First-principles data

Ga3AlSb2As2 [P-4m2, #115], lead incorporated on the aluminum sublattice, 1/4 substitution by PBEsol+D3(BJ) (remark: doubtful: it includes the strain energy of another functional's geometry) → substitution energy 1.4 eV
NaPd3 [I4/mmm, #139], platinum incorporated on the palladium sublattice (site 1 of 2), 1/24 substitution by PBEsol → substitution energy -0.1 eV
4H-silicon carbide, phosphorus incorporated on the carbon sublattice (site 1 of 2), -1.6% biaxial strain in the (0001) plane, 1/16 doping by PET-OMat-S (machine-learned potential) → substitution energy 2.5 eV
LiGaTe2 [R3m], Ti substituting for Ga, 1 in 7 by PBEsol → substitution energy -0.1 eV
Al2Bi2Te3 [R-3m, #166], selenium incorporated on the tellurium sublattice (3-fold site), 1/12 substitution by PET-OMat-S (machine-learned potential) → substitution energy -0.5 eV
LiAgTa2O6 [R3, #146], titanium incorporated on the tantalum sublattice (site 1 of 2), 1/8 substitution by PBEsol → substitution energy 1.3 eV
GeSb2Te4 [R-3m], Mg substituting for Sb, 1 in 8 by r2SCAN (remark: doubtful: it includes the strain energy of another functional's geometry) → substitution energy -1.4 eV
Ti4Pt4Ge3Si [Amm2, #38], hafnium incorporated on the titanium sublattice (site 2 of 3), 1/8 substitution by optB88-vdW (remark: doubtful: it includes the strain energy of another functional's geometry) → substitution energy -0.2 eV
GaAl3PAs3 [R3m, #160], indium incorporated on the gallium sublattice, 1/4 substitution by PBEsol (remark: doubtful: it includes the strain energy of another functional's geometry) → substitution energy 0.2 eV
ordered WS1.75Se0.25 [P3m1, #156], niobium incorporated on the tungsten sublattice (site 1 of 4), 1/16 substitution by PBE+D3(BJ) → substitution energy -0.7 eV
IrCo2NiAl4 [P4/mmm, #123], zinc incorporated on the nickel sublattice, 1/4 substitution by PET-OMat-S (machine-learned potential) → substitution energy 1.5 eV
C49 zirconium disilicide, zinc incorporated on the silicon sublattice (next to 4 Si and 4 Zr), +1.2% biaxial strain in the (001) plane, 1/20 doping by PBE → substitution energy 0.3 eV
ordered ZnS0.5Se0.5 [P-4m2, #115], chlorine incorporated on the sulfur sublattice, 1/8 substitution by PET-OMAD-S (machine-learned potential) → substitution energy 0.6 eV
CrO3 [Ama2], Cl substituting for O (site 3 of 3), 1 in 24 by rVV10 → substitution energy 1.8 eV
ZrSnSe3Te [P3m1], Sb substituting for Sn, 1 in 4 by rev-vdW-DF2 (remark: doubtful: it includes the strain energy of another functional's geometry) → substitution energy 0.6 eV
marcasite-type copper diselenide, silver incorporated on the copper sublattice, 1/8 substitution by PET-MAD-S 1.6 (machine-learned potential) → substitution energy 0.2 eV
aluminum nitride [F-43m, #216], selenium incorporated on the nitrogen sublattice, 1/27 substitution by SevenNet-0+D3(BJ) (machine-learned potential) → substitution energy 4.0 eV
Si4C3Ge [P-43m, #215], gallium incorporated on the silicon sublattice, 1/32 substitution by r2SCAN+D3(BJ) → substitution energy 1.0 eV
GeSi15 [Amm2], In substituting for Si (site 4 of 8), 1 in 30 by WC (remark: doubtful: it includes the strain energy of another functional's geometry) → substitution energy 1.3 eV
In2GaAlN4 [P3m1, #156], silicon incorporated on the aluminum sublattice, 1/4 substitution by PBEsol → substitution energy 1.5 eV
HfSnSe4 [P-3m1, #164], antimony incorporated on the tin sublattice, 1/4 substitution by PBE (remark: doubtful: it includes the strain energy of another functional's geometry) → substitution energy 0.7 eV
rhombohedral BiFeO3 [R3c], Pb substituting for Bi, 1 in 6 by PBEsol → substitution energy 0.7 eV
Bi2FeAlO6 [R3, #146], germanium incorporated on the aluminum sublattice, 1/4 substitution by PBEsol (remark: doubtful) → substitution energy 3.4 eV
Tl2SbBi [P4/mmm, #123], selenium incorporated on the bismuth sublattice, 1/8 substitution by optB88-vdW (remark: doubtful: it includes the strain energy of another functional's geometry) → substitution energy -0.3 eV